{"formula": "InGaZnO4 in the amorphous phase", "case": "Zn atom (bonded to 4 O; 2.19 Å from the defect) at an O vacancy (charge 0; the missing O was bonded to 1 In and 3 Zn; nearest metals In at 1.6 Å, Zn at 1.8 Å, Zn at 2.2 Å, Zn at 2.6 Å and In at 3.2 Å)", "xc": "HSE06 on r²SCAN geometries", "remark": "such values missed their lab check; a learned potential made the glass", "electric quadrupole interaction constant C_Q(⁶⁷Zn) [MHz]": 36.3}
{"formula": "a-InGaZnO (In:Ga:Zn = 1:3:6)", "case": "Zn atom (bonded to 4 O; 3.47 Å from the defect) at an O vacancy holding one H (charge +1; as H on metal; the missing O was bonded to 1 Ga and 3 Zn; nearest metals Zn at 1.8 Å, Zn at 1.9 Å, Zn at 2.3 Å, Ga at 2.8 Å and Zn at 3.3 Å)", "xc": "HSE06 on r²SCAN geometries", "remark": "such values missed their lab check; a learned potential made the glass", "electric quadrupole interaction constant C_Q(⁶⁷Zn) [MHz]": 19.8}